Simulation summary

Within HSE06, calcium substituting for magnesium in Ga2MgZn3 (#71) (sublattice concentration 1/6) is found to have a density of states within about 0.4 eV of the Fermi level of 0.234 states/eV per atom.

Within r2SCAN, arsenic substituting for titanium in baddeleyite-type O2Ti (doped with 12.5% arsenic) is found to have a largest spin moment on one atom of 0.213 μB.

Fe2Pd8Au (C2/m) was studied in r2SCAN, where its volume equals 15 Å³ per atom.

Within optB88-vdW, Ge4Rh6Zr (#187) (remark: doubtful: it includes the strain energy of another functional's geometry) is found to have an energy of formation of -0.5 eV per atom.

Within MS1, La2Pd5Pt7Sb2 (#42) (remark: doubtful: it includes the strain energy of another functional's geometry) is found to have an energy of formation of -0.5 eV per atom.

Within HSE06, Sn substituting for Nb (site 1 of 2) in Nb2WMo4 (R3m) (1 in 8) is found to have a substitution energy of 1.0 eV.

The neutral oxygen interstitial in Cr3W (#225) (32-atom supercell, W-rich conditions) was studied in HSE06 (remark: doubtful: it includes the strain energy of another functional's geometry), where its defect formation energy equals -0.4 eV.

Hf7Nb13MoW7C21 (R3) was studied in LDA, where its density of states within about 0.4 eV of the Fermi level equals 0.354 states/eV per atom.

The (101) facet of OPRhY (#129) (10.5 Å thick film) was studied in PBEsol, where its work function equals 4.5 eV.

Within HSE06, the (001) facet of Ca2FeN2 (#12) (22.5 Å thick film) (remark: not the ground state) is found to have a calculated band gap of 0.8 eV.

Within PBEsol, NiAlNO (P4/nmm) is found to have a bulk modulus of 194 GPa.

Within r2SCAN, wurtzite GaN is found to have a lattice constant a of 3.188 Å and a lattice constant c of 5.193 Å. When GaN (P63mc) is measured, a = 3.189, c = 5.186 Å (300 K).

The (101) surface of InSb (P42/mnm) (12.0 Å film) was studied in PET-OMAD-S (machine-learned potential), where its surface energy equals 0.4 J/m².

Within PBEsol, the (101) facet of Ag3Pd4 (#139) (8.3 Å thick film) is found to have a density of states within about 0.2 eV of the Fermi level of 0.941 states/eV per atom.

Within PBEsol, the (100) facet of AgCuZn2 (#119) (5.6 Å thick film) (remark: doubtful) is found to have a work function of 4.4 eV.

Within HSEsol, tin substituting for bismuth in Al2BiPd9 (#123) (sublattice concentration 1/4) is found to have a density of states within about 0.4 eV of the Fermi level of 0.313 states/eV per atom.

As5Sc6Se (#12) was studied in MACE-MPA-0 (machine-learned potential), where its bulk modulus equals 80 GPa.

Titanium substituting for hafnium in Al5HfNi (#123) (sublattice concentration 1/4) was studied in r²SCAN-L, where its density of states within about 0.4 eV of the Fermi level equals 0.393 states/eV per atom.

Within r2SCAN, tin substituting for bismuth (site 2 of 2) in Bi2CaO6Zr (#146) (sublattice concentration 1/8) is found to have a net spin moment of the cell of 1 μB and a largest spin moment on one atom of 0.196 μB.

A neutral In-on-Sc antisite in ScPd5In2 (I4/mmm) (32-atom cell, from the pure elements) was studied in HSE06 (remark: doubtful: it includes the strain energy of another functional's geometry), where its defect formation energy equals 1.5 eV.

Gallium substituting for boron in B2Cu5Pd5 (#216) (sublattice concentration 1/4) was studied in LDA, where its density of states within about 0.4 eV of the Fermi level equals 0.318 states/eV per atom.

Germanium substituting for gallium in GaNiSn (#216) (sublattice concentration 1/8) was studied in HSE06, where its density of states within about 0.4 eV of the Fermi level equals 0.279 states/eV per atom.

RuCo2PtAl4 (P4/mmm) was studied in PBEsol, where its lattice constant a equals 5.783 Å, its lattice constant c equals 3.006 Å, its density equals 8.622 g/cm³, its mean distance to the nearest neighbour equals 2.515 Å and its mean distance from Pt to its 8 nearest neighbours equals 2.582 Å.

Nitrogen substituting for carbon (site 2 of 2) in Al3C3Hf4Ti2 (#15) (sublattice concentration 1/6) was studied in PET-OMAD-S (machine-learned potential), where its substitution energy equals -2.1 eV.

Within SevenNet-l3i5 (machine-learned potential), a neutral C interstitial in HfZn8 (I4/mmm) (27-atom cell, Hf-rich) is found to have a defect formation energy of 1.5 eV.

The (110) surface of NaBa2RuO6 (Fm-3m) (11.6 Å film) was studied in r2SCAN, where its mean distance to the nearest neighbour equals 2.082 Å, its distance between the film's outermost nuclei equals 11.01 Å and its shortest distance between two atoms equals 1.770 Å.

Within PBEsol, Mg2C3 (C2/m) is found to have a calculated band gap of 1.7 eV.

Within v2-sregTM, a neutral calcium vacancy (site 2 of 3) in As4Ca5P4 (#12) (supercell of 26 atoms) is found to have a net spin moment of the cell of 1.999 μB and a largest spin moment on one atom of 0.193 μB.

Within HSE06, a slab model of the (0001) surface of InSn3 (≈11-Å-thick layer) is found to have a calculated band gap of 0.0 eV.

Within HSE06, AgDyTe2 (#113) (remark: doubtful) is found to have a calculated band gap of 1.5 eV.

Within WC, the (100) surface of SnAs (I4mm) (4.0 Å film) is found to have a work function of 4.6 eV.

Within r²SCAN+SOC, the (010) facet of HfN6Sc5 (#12) (9.5 Å thick film) (remark: doubtful: it includes the strain energy of another functional's geometry) is found to have a surface energy of 2.9 J/m².